Simulation summary

[r2SCAN meta-GGA] Pd7AlGe2 (I4/mmm, #139), Cu on the Ge site (CuGe), 1 in every 6 substituted: density of electronic states g(E) within roughly 0.4 eV on either side of the Fermi level = 0.260 states/eV per atom
[r2SCAN+rVV10] TiCoAl (Cmcm, #63), neutral vacant Ti site (VTi), 36-atom simulation cell: density of electronic states g(E) within roughly 0.4 eV on either side of the Fermi level = 0.740 states/eV per atom